formula & system & functional & remark & segregation energy from a substitutional site in bulk Mo (negative if bound) [eV] \\
\hline
In at the Σ3 (111)[1$\bar{1}$0] symmetric tilt grain boundary of bcc Mo & on the Mo site under the strongest compression, 1 solute/0.69 nm² & r²SCAN & this method missed its lab check & -0.10 \\